Simulation summary

## Cd3Zn4S7 [Cm, no. 8], neutral Zn vacancy (V(Zn)) (site 2 of 4), calculated in a cell of 28 atoms
HSE06 results
calculated largest eigenvalue gap in the neighborhood of the Fermi level: 2.142 eV
calculated E_LUMO − E_HOMO: 0.000 eV
largest on-site spin moment: 0.345 μB

## SrAgVO4 [P2_1/m, no. 11]
HSE06 results
calculated largest eigenvalue gap in the neighborhood of the Fermi level: 4.013 eV
calculated E_LUMO − E_HOMO: 4.013 eV